DFT results

r²SCAN+rVV10 predicts that NiVTe2 (Pmna) (remark: only rough, in a semimetal) has a ratio of the second-greatest to the greatest of the three principal plasma energies of 0.64. r2SCAN meta-GGA gives SrMgPd (P21/c) a ratio of the second-greatest to the greatest of the three principal plasma energies of 0.89, a share of sunlight that a flat surface absorbs of 34 %, a transmittance of daylight through a film 10 nm thick of 45 %, a plasmonic quality −ε1/ε2 at 633 nm of 0.98, a reflectance at 633 nm of 67 % and a contrast of the reflectance between polarisations at 633 nm of 17 points.